Calculated properties

PBEsol predicts that CsKAs2F12 in P-1 has a lattice parameter a of 5.081 angstrom, a cell parameter along the b axis of 5.085 angstrom and a unit cell dimension c of 10.31 angstrom.

PBE gives Pb on the Ni site (site 1 of 2) in MnNi2TiO6 in No. 146 (substituted fraction x = 1/8) (remark: doubtful: it includes the strain energy of another functional's geometry) a ΔE_sub of 1.56 eV.

PBEsol predicts that the (010) surface of TaNbW2O8 in Cmm2 (3.5 Å film) has a workfunction of 5.17 eV.

LDA predicts that the Ni2GeSi(010) surface in No. 26 (11.5 Å thick) (remark: doubtful: it includes the strain energy of another functional's geometry) has a surface energy of 2.33 J m-2.

MACE-MPA-0 (machine-learned potential) gives Cu6Te2SSe3 in No. 156 a cell volume per atom of 21.3 Å3/atom.

HSE06@PBE gives the (110) surface of cassiterite (SnO2) (6.8 Å thick) an E_vac − E_VBM of 9.11 eV. As measured, SnO2 (P42/mnm) has an ionisation energy of 7.9 eV.

rVV10 predicts that the (001) surface of TiCr2Si6 in C222 (19.0 Å film) (remark: doubtful) has a density of states within about 0.2 eV of the Fermi energy of 0.609 states/eV per atom.

MEAM (force field) gives NiPd3 in No. 221 a bulk elastic modulus of 191 GPa.

PET-OMat-S (machine-learned potential) predicts that a neutral Ge monovacancy (site 7 of 8) in Ge2Si in No. 156 (silicon-rich, 36 atoms/cell) has a ΔEf of 3.34 eV.

PBE predicts that the NaIn(001) surface in No. 227 (9.3 Å thick) has a workfunction of 2.98 eV.

PBEsol gives the Zn3S2Se(11-20) surface in No. 160 (7.7 Å thick) an E_vac − E_VBM of 6.00 eV.

vdW-DF-cx predicts that MoN in No. 194 has a density of states within about 0.2 eV of the Fermi energy of 0.397 states/eV per atom.

PBE predicts that the PdCu5(100) surface in No. 12 (6.3 Å thick) has a mean nearest-neighbor separation of 2.570 angstrom, a geometric slab thickness excluding atomic radii of 4.309 angstrom and a closest atom–atom distance of 2.560 angstrom.

PBEsol predicts that the monoclinic ZrO2(100) surface in No. 14 (15.2 Å thick) has a surface energy of 1.60 J m-2. In the lab, ZrO2 (monoclinic, P21/c) shows a mean surface energy of 2.9 J/m² (surface enthalpy, hydrated surface, averaged over facets, calorimetry on nanoparticles).

PW91 gives the zinc-blende GaN(110) surface in No. 216 (4.8 Å thick) a computed minimum vertical band gap of 1.771 eV. Experimentally, bulk GaN (cubic, F-43m) has a band gap of 3.3 eV.

LDA predicts that neutral interstitial S in Mo2SSe3 in No. 156 (24-atom host supercell, chemical potentials taken from the elemental phases) (remark: doubtful: it includes the strain energy of another functional's geometry) has a ΔEf of 1.64 eV.

MACE-MPA-0+D3(BJ) (machine-learned potential) gives the SnSiO4(010) surface in No. 65 (16.1 Å thick) a surface energy of 1.52 J m-2.

SevenNet-0+D3(BJ) (machine-learned potential) predicts that a neutral Se monovacancy (site 3 of 4) in MgZn4SSe4 in No. 160 (30-atom host supercell, chemical potentials taken from the elemental phases) has a ΔEf of 3.71 eV.

PET-OMAD-S (machine-learned potential) predicts that Bi on the Ta site in TaNb2WRu2 in No. 99 (substituted fraction x = 1/4) has a ΔE_sub of 2.86 eV.

SCAN gives a neutral N interstitial in Cs2CuF6 in No. 225 (supercell size: 36 atoms) a density of states within about 0.4 eV of the Fermi energy of 0.220 states/eV per atom, a spin polarization P close to the Fermi level of -2.36 %, a net magnetic moment of the simulation cell (spin only) of 2.51 Bohr magnetons and a maximum local spin moment of 1.071 Bohr magnetons.

PBE gives Y2Lu2S5O in No. 5 a computed band gap of 2.36 eV.

PBEsol gives a neutral O monovacancy (next to 4 Cr) in a sheet of Cr3AlO4Cl4 (supercell size: 24 atoms) an out-of-plane distance between the outermost atoms of 5.032 angstrom, a mean radial displacement of the defect's first coordination shell (positive outward) of -0.013 angstrom and a displacement d_max of the most displaced host atom of 0.080 angstrom.

RPBE gives the MoNbAs2(10-10) surface in No. 164 (5.8 Å thick) (remark: doubtful: it includes the strain energy of another functional's geometry) a surface energy of 1.11 J m-2.

PBEsol gives the cubic AlN(110) surface in No. 216 (6.2 Å thick) a mean nearest-neighbor separation of 1.830 angstrom, a geometric slab thickness excluding atomic radii of 4.645 angstrom and a closest atom–atom distance of 1.794 angstrom.